optB88-vdW on rev-vdW-DF2 geometries gives an ordered monolayer of the carboxylic acid C3H6O2 (R-COOH → RCOO* + ½ H2, R = ethyl) on Mo(110) (clean surface) (coverage 4.77 molecules nm⁻², 1 per surface cell) (remark: not checked against measurements; a carboxylate has bent over, and binds through its carbon too) a reaction energy per molecule (from the uncoated surface and the gas, negative if favourable) of -2.48 eV.